Calculations on an O atom (bonded to 1 Ga and 3 Zn; 2.94 Å from the defect) at interstitial H (charge +1; as a hydroxyl; nearest metals Zn at 2.4 Å, Zn at 2.5 Å, Ga at 2.6 Å, In at 2.8 Å and Zn at 2.8 Å) in amorphous InGaZnO$_4$ quenched at 270 K/ps with HSE06 on r²SCAN geometries (remark: such values missed their lab check; a learned potential made the glass; includes a lasting rearrangement of the glass) yield a quadrupole coupling C_Q of ¹⁷O of -3.67 MHz.